DFT results

When SnSi2Ge3 (space group P3m1) is calculated with PET-OMAD-S (machine-learned potential), the lowest optical phonon at the zone centre (negative if imaginary) is 47.54 cm⁻¹.
We ran PET-OMat-S (machine-learned potential) on Co1 Cu4 (space group C2/m) and found that its lowest optical phonon at the zone centre (negative if imaginary) is 133.5 cm⁻¹.